First-principles data

At the r2SCAN with HSE06 band edges level, N_Te in tetragonal Be5Te3Se2 (space group No. 119) (crystallographic site 2c, frac. coords. [0, 0.5, 0.25]) shows an ε(0/−) − E_v of 0.11 eV and an E_c − ε(0/−) of 2.55 eV.

At the r2SCAN+rVV10 with HSE06 band edges level, Li_Pb in β-PbO (in the growth environment that most promotes this defect) (remark: further charges may be stable) shows an E_form at the VBM (q = +1) of 1.74 eV, an E_form at the VBM (q = 0) of 1.58 eV and an E_form at the VBM (q = -1) of 2.09 eV.